DFT-r2SCAN predicts that a Ga atom (neighbours O at 1.77, 1.86, 1.86 and 1.88 Å; nearest metal Ga at 3.02 Å) in amorphous InGaZnO4 of low density (5.53 g/cm³) (defect-free, quenched sample 7) (remark: not checked against measurements; a learned potential made the glass) has an initial-state Ga 1s binding-energy shift (relative to its element's mean in the defect-free film) of -0.22 eV.
DFT-r2SCAN predicts that an O atom (bonded to 4 In; 3.30 Å from the defect) at an O vacancy (charge +2; the missing O was bonded to 2 In and 1 Zn; nearest metals In at 2.1 Å, Zn at 2.2 Å, In at 2.6 Å, In at 3.3 Å and In at 3.4 Å) in amorphous indium gallium zinc oxide with an atomic ratio of In:Ga:Zn = 10:1:1 (remark: such values missed their lab check; a learned potential made the glass) has a quadrupole coupling C_Q of ¹⁷O of 2.53 MHz and a field-gradient asymmetry η of 0.19.
r2SCAN+rVV10 predicts that the reaction HfCp2Cl2 → Hf(C5H5)2Cl* + Cl* (HfCp2Cl2 = dichlorobis(cyclopentadienyl)hafnium) at a full inhibitor layer of aniline (bound by aniline → C6H6N* + ½ H2; 5.4 per nm²), less one molecule per cell, on bare Cu(111) (1.48 nm² cell) (remark: not checked against measurements; a product has no bond to the surface, and might desorb; a surface atom is drawn up, over an unknown barrier) has a reaction energy (from the separated reactants to the adsorbed products) of 1.53 eV.
DD-RSH-CAM predicts that a Si-for-O substitution in rhombohedral O₆Pb₂TiZr (R3m, #160) (on the 9b site with 1 Ti + 1 Zr neighbours at a mean 2.05 Å) has a transition level above valence band (+4/+2) of 3.13 eV, a transition level below conduction band (+4/+2) of 1.26 eV, a transition level above valence band (+2/-2) of 3.27 eV and a transition level below conduction band (+2/-2) of 1.11 eV.
HSE06 on r2SCAN geometries predicts that In-doped Si (Fd-3m, 7.7×10²⁰ cm⁻³, 1.56 at.% substitutional In) (periodic array of neutral dopants, at the undoped r2SCAN lattice, no spin-orbit coupling) (remark: not checked against measurements) has a Fermi level below the valence band edge (undoped host with as many holes in rigid bands) of 0.254 eV and a density of states at the Fermi level (undoped host with as many holes in rigid bands) of 4.7e+21 per eV per cm³.
rev-vdW-DF2//r2SCAN+rVV10 gives ZrCl₄ on clean α-Al₂O₃(0001) (coverage 0.73 per nm², intact) (remark: not checked against measurements) an adsorption energy (negative if bound) of -3.99 eV.
PBEsol at r2SCAN's lattice predicts that an interstitial O atom in cubic diamond (C) (charge 0, C2 symmetry, local vibrational mode: the 2nd highest of 2 found about its light atoms, mostly of atoms other than the defect's O) has a harmonic wavenumber of 1444 cm-1.
B2GP-PLYP-D3(BJ)//ωB97X-D3(BJ) predicts that the gas-phase dissociative electron attachment e⁻ + W(NtBu)2(NMe2)2 → W(NtBu)(NMe2)2 + NtBu⁻ (remark: not checked against measurements) has a thermochemical threshold energy at 0 K of 5.47 eV.
RPBE//rev-vdW-DF2 predicts that CH₃CHCHC* → CH₂CHCHC* + H* on Rh(111) (remark: not checked against measurements) has a reaction energy (each species adsorbed separately) of -0.14 eV.
LAK on r2SCAN geometries predicts that an In atom (bonded to 5 O and 1 H; to 6 O without the defect; 2.01 Å from the defect) at interstitial H (charge -1; as H on metal; nearest metals In at 2.0 Å, In at 2.0 Å, In at 2.3 Å, Zn at 3.0 Å and Zn at 3.0 Å) in amorphous indium gallium zinc oxide with an atomic ratio of In:Ga:Zn = 4:2:3 (remark: such values missed their lab check, which had only other elements; a learned potential made the glass; usually not the lowest form at this charge; includes a lasting rearrangement of the glass; the sign means little, as η is near 1) has a quadrupole coupling C_Q of ¹¹⁵In of 219 MHz.
RPBE on r2SCAN geometries predicts that a Pd-for-Ti substitution in orthorhombic Si₂Ti (Fddd, #70) (rich limits set by the pure elements or spontaneous vacancies, ignoring other compounds) (remark: not checked against measurements) has a solution energy (Ti-rich, Pd from bulk Pd) of 1.49 eV and a solution energy (Si-rich, Pd from bulk Pd) of -0.06 eV.
r2SCAN+rVV10 predicts that a Mo-for-W substitution in tungstenite (S₂W) (P6₃/mmc, #194) has a Bader charge of the Mo atom (defect charge 0) of 1.30 e.
r2SCAN+rVV10//rev-vdW-DF2 gives the CH₃F–MoSi₂(110) adsorption system (tetragonal substrate, molybdenum/silicon surface termination) (remark: the same calculation in rev-vdW-DF2 missed its lab check) an adsorption energy (negative if bound) of -0.51 eV and a formation energy (against CH4(g), HF(g) and H2(g)) of 0.69 eV.
r2SCAN molecular dynamics gives the recoil ejection of H from the surface of H-modified Ru(0001) (1.3 H nm⁻² added to the bare surface) (kick along the outward normal to the H atom, which has 3 H-Ru bonds to the surface and is outermost, 0.76 nm² cell at 0 K) (remark: this method missed its lab check on differences between elements' cohesive energies) a threshold recoil energy of 2.99 eV and a ratio of the threshold recoil energy to the frozen-atom removal energy of 1.00.
RPBE on rev-vdW-DF2 geometries gives Co adatom on a free-standing 1H-NbS₂ monolayer with a V_S2 column vacancy (top and bottom S of the same column missing) (remark: the same calculation in r2SCAN+rVV10 missed its lab check) a binding energy (at its deepest site, against the free atom, positive if bound) of 4.08 eV, an energy relative to the free atom (at the transition state for passing through) of -2.54 eV, an energy relative to an adatom on the pristine sheet (at its deepest site) of -0.39 eV and an energy relative to an adatom on the pristine sheet (at the transition state for passing through) of 1.15 eV.
optB88-vdW//rev-vdW-DF2 gives the reaction IrCl(CO)3* + AlCl2* → Ir(CO)3* + AlCl3* on Al/Ir-terminated IrAl(110) (remark: this method puts whole depositions too far uphill) a reaction energy (each species adsorbed separately) of -0.63 eV.